ωB97M-V//ωB97X-D3(BJ) predicts that gaseous RuOBr3 (name: tribromooxoruthenium) has a weight of Ru-centered 4d orbitals in the relaxed anion's excess-electron orbital of 60 %, a weight of Br-centered 4p orbitals in the relaxed anion's excess-electron orbital of 31 %, a weight of O-centered 2p orbitals in the relaxed anion's excess-electron orbital of 8 % and an RMS radius of the excess-electron orbital in the relaxed anion of 1.8 Å.
ωB97M-V//ωB97X-D3(BJ) gives gaseous RuCpCl(CO)2 (name: dicarbonylchloro(cyclopentadienyl)ruthenium) a weight of Ru-centered 4d orbitals in the relaxed anion's excess-electron orbital of 50 %, a weight of C-centered 2p orbitals in the relaxed anion's excess-electron orbital of 22 %, a weight of Cl-centered 3p orbitals in the relaxed anion's excess-electron orbital of 17 % and an RMS radius of the excess-electron orbital in the relaxed anion of 2.0 Å.